First-principles data

Task: estimate the r2SCAN+rVV10 result for an N atom (bonded to 2 C and Si) of intact adsorbed SiH(NMe2)3 on distorted, bare (100) slab of cubic TaN (0.65 nm⁻² coverage) (remark: the thin slab distorts; the surface is metastable, as it has a lower form).
Answer: N-C bond length (min) 1.44 Å, longest N-C bond distance 1.45 Å, bonded N–Si distance 1.76 Å and height along the surface normal, measured from the adsorbate-free slab's topmost heavy atom 3.6 Å

Q: What does r2SCAN+rVV10 give for an N atom (in C6H14N; bonded to 2 C, and to 2 W of the surface) of the adsorbed product of the step SiH3(NiPr2) → SiH3* + NiPr2* on p(2×1)-O/W(110) (0.5 ML, threefold hollow) (0.88 nm⁻² coverage) (remark: the product may have lower forms)?
A: The N-C bond length (min) is 1.50 Å, the longest N-C bond distance is 1.51 Å, the shortest N–W_surf bond distance is 2.22 Å, the maximum bond length r_max(N–W_surf) is 2.30 Å and the height along the surface normal, measured from the adsorbate-free slab's topmost heavy atom is 0.8 Å.

Task: estimate the r2SCAN+rVV10 result for an N atom (bonded to 2 C and Ta, and to Si of the surface; one of 2 alike) of intact adsorbed Ta(NMe2)5 on dried non-crystalline SiO2 with strained, surface-exposed Si and free OH at an areal density of 1.4 nm⁻² (0.69 nm⁻² coverage) (remark: one small patch, and a learned potential made the glass; the surface is metastable, as it has a lower form; at best metastable, as a reacted form is lower).
Answer: N-C bond length (min) 1.47 Å, longest N-C bond distance 1.48 Å, bonded N–Ta distance 2.23 Å, r(N_ads–Si_surf) 2.00 Å and height along the surface normal, measured from the adsorbate-free slab's topmost heavy atom -0.1 Å

Task: estimate the r2SCAN+rVV10 result for an N atom (in C8H20N2OTa; bonded to 2 C and Ta) of the adsorbed product of the step O-Ta(NtBu)(NEt2)2* + H2O → O-Ta(NtBu)(NEt2)(OH)* + HNEt2 (earlier: Ta(NtBu)(NEt2)3 binds at O-H and loses NEt2 as HNEt2) on hydroxylated hexagonal La2O3(0001) (10.0 OH/nm²) (0.83 nm⁻² coverage) (remark: one of several forms of this termination; the surface is metastable, as it has a lower form; the product may have lower forms).
Answer: N-C bond length (min) 1.45 Å, longest N-C bond distance 1.46 Å, bonded N–Ta distance 2.03 Å and height along the surface normal, measured from the adsorbate-free slab's topmost heavy atom 2.6 Å

Task: estimate the r2SCAN+rVV10 result for an N atom (in C9H17N2Zr; bonded to 2 C and Zr, and to Hf of the surface; one of 2 alike) of the adsorbed product of the step O-H* + ZrCp(NMe2)3 → O-Zr(C5H5)(NMe2)2* + HNMe2 on hydroxylated (001) face of monoclinic-phase HfO2 bearing 7.6 bridging OH groups per square nanometer (0.95 nm⁻² coverage) (remark: the product may have lower forms).
Answer: N-C bond length (min) 1.46 Å, longest N-C bond distance 1.47 Å, bonded N–Zr distance 2.45 Å, r(N_ads–Hf_surf) 2.41 Å and height along the surface normal, measured from the adsorbate-free slab's topmost heavy atom 1.3 Å